compound, symmetry, system, method, remark, result, experimental value
trigonal GaAlNP(11-20) surface, "P3m1, trigonal", 5.2 Å film, r2SCAN, -, EA 4.0 eV, -
trigonal WSSe, "P-3m1, trigonal", "I atom occupying a Se lattice site, 1 in 8", PBE+D3(BJ), -, a-axis lattice constant 3.222 angstrom; unit-cell parameter c 12.63 angstrom; mean dopant–neighbour distance over the 3 closest atoms 2.783 angstrom; change in cell volume per atom 1.701 %, -
TiAg, P4/nmm, "(100) surface, 8.5 Å film", PBE, -, DOS within ~0.2 eV of EF 0.816 states/eV per atom, -
GaAl5P6, Cm, "Se substituting for P (site 2 of 6), 1 in 18", PBE, -, a-axis lattice constant 14.44 angstrom; unit-cell parameter b 3.885 angstrom; unit-cell parameter c 9.308 angstrom; mean dopant–neighbour distance over the 4 closest atoms 2.547 angstrom; change in cell volume per atom 0.741 %, -
orthorhombic ordered Zn0.6Cd0.4S0.8Te0.2, "Imm2, orthorhombic", -, AM05, -, ΔEf -0.6 eV per atom, -
PtS2, P-3m1, "sheet, 2 layers", PBE+D3(BJ), -, cleavage energy 0.6 J m⁻², -
trigonal Sc-Zr compound ScZr, "P3m1, trigonal", "neutral missing Zr atom (site 5 of 5), 40-atom cell", PBE, -, mean outward displacement of first-shell atoms from the defect site -0.044 angstrom; maximum change in position of a host atom 0.154 angstrom, -
monoclinic vanadium tungsten silicide VWSi4(100) surface, "C2/m, monoclinic", 3.9 Å film, MACE-MPA-0 (machine-learned potential), -, surface energy 2.1 J m⁻², -
LiNbO3-type LiTaO3, -, -, WC, doubtful: it includes the strain energy of another functional's geometry, ΔEf -2.7 eV per atom, "formation enthalpy -1419.2 kJ/mol (hexagonal, 298 K)"
rhombohedral ordered LiTa0.5Nb0.5O3, "R3, rhombohedral", "Ni atom occupying a Li lattice site (site 1 of 2), 1 in 8", r2SCAN, -, a-axis lattice constant 5.137 angstrom; unit-cell parameter c 13.89 angstrom; mean dopant–neighbour distance over the 6 closest atoms 2.097 angstrom; change in cell volume per atom 0.501 %, -
trigonal nickel copper antimonide NiCuSb2(11-20) surface, "P-3m1, trigonal", 4.0 Å film, r2SCAN, -, DOS within ~0.2 eV of EF 0.499 states/eV per atom, -
MgZn3Ge4Te12, Pm, -, PET-OMAD-S (machine-learned potential), doubtful: the cell and its end members may not have kept one structure, alloy formation enthalpy from the Pm parent compounds MgGeTe3 and ZnGeTe3 4.166 meV/atom, -